Computed values

When the (10-10) surface of Sc2Ni3Si [P63/mmc] (12.8 Å film) is calculated with DFT (r2SCAN), the near-Fermi-level density of states (DOS, window half-width ≈ 0.2 eV) is 0.696 states/eV per atom.